Simulation summary

1. tetragonal CuAl₄Sb₃Te₂ (I-4m2): r2SCAN meta-GGA magnetic moment 0.0 μB per atom
2. tetragonal ScCuH₂ (scandium copper hydride) (P4/mmm): r2SCAN meta-GGA crystallographic density Dx 4.95 g/cc, energy relative to the most stable decomposition products 253 meV/atom, E_coh 3.46 eV/atom, Fermi-level density of states 0.26 per eV per atom